Simulation summary

- amorphous Ge$_{23}$As$_{35}$Se$_{42}$ (at.%): r2SCAN+rVV10 (remark: a learned potential made the glass; this method failed its lab check; its conductivities tend to be low) Allen-Feldman thermal conductivity at room temperature 0.157 W/(m·K), D$_{th}$ at room temperature 0.115 mm²/s
- amorphous Si$_{0.83}$Ca$_{0.17}$O$_{1.7}$N$_{0.09}$: r2SCAN+rVV10 (remark: a learned potential made the glass; this method failed its lab check; its conductivities tend to be low) Allen-Feldman thermal conductivity at room temperature 0.897 W/(m·K), D$_{th}$ at room temperature 0.495 mm²/s
- amorphous (SiO$_{2}$)$_{0.82}$(La$_{2}$O$_{3}$)$_{0.06}$(BaO)$_{0.087}$(K$_{2}$O)$_{0.033}$: r2SCAN+rVV10 (remark: a learned potential made the glass; this method failed its lab check; its conductivities tend to be low) Allen-Feldman thermal conductivity at room temperature 0.682 W/(m·K), D$_{th}$ at room temperature 0.381 mm²/s
- amorphous Hf$_{0.54}$Al$_{0.23}$Si$_{0.23}$O$_{0.75}$N$_{0.75}$: r2SCAN+rVV10 (remark: a learned potential made the glass; this method failed its lab check; its conductivities tend to be low) Allen-Feldman thermal conductivity at room temperature 0.740 W/(m·K), D$_{th}$ at room temperature 0.317 mm²/s
- amorphous (Bi$_{2}$O$_{3}$)$_{0.471}$(BaO)$_{0.529}$: r2SCAN+rVV10 (remark: a learned potential made the glass; this method failed its lab check; its conductivities tend to be low) Allen-Feldman thermal conductivity at room temperature 0.407 W/(m·K), D$_{th}$ at room temperature 0.233 mm²/s
- amorphous Al60Si25Sc15 oxynitride with 50% N: r2SCAN+rVV10 (remark: a learned potential made the glass; this method failed its lab check; its conductivities tend to be low) Allen-Feldman thermal conductivity at room temperature 1.31 W/(m·K), D$_{th}$ at room temperature 0.563 mm²/s
- a-In0.66Sn0.23Zr0.11O1.67: r2SCAN+rVV10 (remark: a learned potential made the glass; this method failed its lab check; its conductivities tend to be low) Allen-Feldman thermal conductivity at room temperature 0.827 W/(m·K), D$_{th}$ at room temperature 0.333 mm²/s
- amorphous (SnO$_{2}$)$_{0.588}$(In$_{2}$O$_{3}$)$_{0.176}$(GeO$_{2}$)$_{0.235}$: r2SCAN+rVV10 (remark: a learned potential made the glass; this method failed its lab check; its conductivities tend to be low) Allen-Feldman thermal conductivity at room temperature 0.744 W/(m·K), D$_{th}$ at room temperature 0.305 mm²/s
- amorphous Ge$_{43}$Te$_{17}$Se$_{40}$ (at.%): r2SCAN+rVV10 (remark: a learned potential made the glass; this method failed its lab check; its conductivities tend to be low) Allen-Feldman thermal conductivity at room temperature 0.162 W/(m·K), D$_{th}$ at room temperature 0.119 mm²/s
- amorphous Hf54Zr46 oxide: r2SCAN+rVV10 (remark: a learned potential made the glass; this method failed its lab check; its conductivities tend to be low) Allen-Feldman thermal conductivity at room temperature 0.879 W/(m·K), D$_{th}$ at room temperature 0.349 mm²/s
- amorphous (In$_{2}$O$_{3}$)$_{0.624}$(WO$_{3}$)$_{0.291}$(Al$_{2}$O$_{3}$)$_{0.085}$: r2SCAN+rVV10 (remark: a learned potential made the glass; this method failed its lab check; its conductivities tend to be low) Allen-Feldman thermal conductivity at room temperature 0.680 W/(m·K), D$_{th}$ at room temperature 0.286 mm²/s
- amorphous (Y$_{2}$O$_{3}$)$_{0.471}$(HfO$_{2}$)$_{0.529}$: r2SCAN+rVV10 (remark: a learned potential made the glass; this method failed its lab check; its conductivities tend to be low) Allen-Feldman thermal conductivity at room temperature 0.872 W/(m·K), D$_{th}$ at room temperature 0.364 mm²/s